{"compound": "elementary step CH₂CCHCCH₂* + O* → CH₂CCHCCH* + OH* on Mo(111)", "method": "harmonic transition-state theory on r²SCAN+rVV10//rev-vdW-DF2", "remark": "the same calculation in rev-vdW-DF2 missed its lab check on barriers", "log10 of the forward rate constant in s⁻¹ (200 °C, per site at unit coverages)": 2.0, "log10 of the forward rate constant in s⁻¹ (300 °C, per site at unit coverages)": 4.0, "log10 of the forward rate constant in s⁻¹ (400 °C, per site at unit coverages)": 5.4, "log10 of the backward rate constant in s⁻¹ (300 °C, per site at unit coverages)": 5.1}
{"compound": "[MnCl(OH)(H₂O)₄]⁺ in aqueous solution", "system": "octahedron, 2S+1 = 5", "method": "ωB97M-V/SMD//B3LYP-D4 with 12 explicit outer waters", "total intrinsic atomic orbital charge on the outer waters [e]": 0.39}
{"compound": "amorphous mixed oxide of indium, gallium and zinc in the atomic proportions 1:2:1", "system": "O atom (neighbours Ga at 1.85 Å (which has 4 O), Ga at 1.86 Å (4 O), Ga at 1.88 Å (5 O); 2.97 Å from the defect) at an O vacancy holding one H (charge +1; as H on metal; the missing O was bonded to 3 Ga; nearest metals Ga at 1.9 Å, Ga at 2.3 Å, Ga at 2.3 Å, Zn at 2.5 Å and Ga at 3.4 Å)", "method": "LAK on r²SCAN geometries", "remark": "such values missed their lab check; a learned potential made the glass", "quadrupole coupling C_Q of ¹⁷O [MHz]": 5.28, "field-gradient asymmetry η": 0.43}
{"compound": "Hf_Mo defect 1.7 Å beneath the Si-terminated hexagonal MoSi₂(101̄1) surface", "method": "BEEF-vdW on rescaled rev-vdW-DF2 geometries", "remark": "the same calculation in rev-vdW-DF2 missed its lab check on pure metals", "substitution energy (Hf taken from solid Hf, Mo returned to solid Mo) [eV]": -0.26, "segregation energy (from the like site 4.6 Å deep, negative if this site is favored) [eV]": -0.57}